According to HSE12, Ga2Al4As5P (P3m1) has a theoretical lowest direct bandgap of 2.168 eV and a median photon energy of the optical transitions of 5.455 eV. At the GLLB-SC level, Na₂CN₂ (C2/m, No. 12) (under biaxial strain of +2% in the (001) plane) shows a theoretical lowest direct bandgap of 6.320 eV. According to HISS, ordered Ga₀.₂In₀.₆Al₀.₂N (R3m, No. 160) (under uniaxial strain of -2.25% in the [112̄0] direction) has a theoretical lowest direct bandgap of 1.781 eV. According to DD-RSH-CAM, CBr₃F (Pnma, No. 62) (at 1.5 GPa) has a theoretical lowest direct bandgap of 6.259 eV. According to rVV10, C2H6Cd (P21/c) has a theoretical lowest direct bandgap of 3.553 eV. According to evGW0@r2SCAN, SnClI₃ (P6₃mc, No. 186) has a theoretical lowest direct bandgap of 4.400 eV. At the HSE06 level, BaBiCuS₃ (Cmcm, No. 63) (in the unit cell of BaYCuS₃) shows a theoretical lowest direct bandgap of 2.578 eV. At the r2SCAN+D3(BJ) level, C₈H₆S₂ (P2₁/c, No. 14) (applied [001]–[010] shear of +3.6%) shows a theoretical lowest direct bandgap of 2.737 eV. According to LDA, LiAg₂PCl₆ (R3, No. 146) (under biaxial strain of -2% in the (0001) plane) has a theoretical lowest direct bandgap of 2.733 eV. At the HSE06+D3(BJ) level, C₁₆H₁₆N₂S₄ (P1̄, No. 2) shows a theoretical lowest direct bandgap of 2.936 eV. According to HSE06, Cd₅Hg₂STe₆ (Cm, No. 8) has a theoretical lowest direct bandgap of 0.985 eV. According to PBEsol, Cd3MgS3Te (P3m1) (at 4 GPa) has a theoretical lowest direct bandgap of 0.237 eV. At the LDA level, Ba₄SbBr₅ (C2/m, No. 12) shows a theoretical lowest direct bandgap of 1.559 eV. According to HSE06, CaS₂O₅ (C2/c, No. 15) (in the unit cell of CaSe₂O₅) has a theoretical lowest direct bandgap of 5.250 eV. According to HSE06, CdSn4Se5 (I4/m) (+0.75% biaxial strain in the (001) plane) has a theoretical lowest direct bandgap of 0.389 eV. According to WC, SbNbO₄ (Cmc2₁, No. 36) has a theoretical lowest direct bandgap of 2.365 eV. In the lab, SbNbO4 (Pna21) shows a band gap of 3.1 eV (powder). At the HSE06+D3(BJ) level, CSe₂ (Cmce, No. 64) (at 4 GPa) shows a theoretical lowest direct bandgap of 1.797 eV, a hole conductivity effective mass (directional harmonic mean) of 0.382 m_0, a G_H of 10.93 GPa, a Young's modulus (Voigt–Reuss–Hill average) of 28.76 GPa and a VRH Poisson's ratio of 0.316. According to GW (G0W0@PBEsol), Ga5H9 (I4mm) (at 1 GPa) has a theoretical lowest direct bandgap of 3.875 eV and a median photon energy of the optical transitions of 6.814 eV. At the PBEsol level, ordered Ba₀.₅Sr₀.₅ZrO₃ (Amm2, No. 38) (under biaxial strain of -1% in the (100) plane) shows a theoretical lowest direct bandgap of 3.438 eV. At the rMGGAC level, Li₈SnPbO₈ (Amm2, No. 38) shows a theoretical lowest direct bandgap of 2.795 eV. According to GLLB-SC, GeIBr (C2/m, No. 12) has a theoretical lowest direct bandgap of 3.279 eV. At the PBEsol level, Cs2SiF6 (Fm-3m) (-2% biaxial strain in the (111) plane) shows a theoretical lowest direct bandgap of 7.287 eV. According to PBE0@PBE, BiBr₃ (P2₁/c, No. 14) (under uniaxial strain of -1% in the [010] direction) has a theoretical lowest direct bandgap of 4.134 eV. At the BEEF-vdW level, Tl2Rb2TeSe (C2/c) shows a theoretical lowest direct bandgap of 0.838 eV.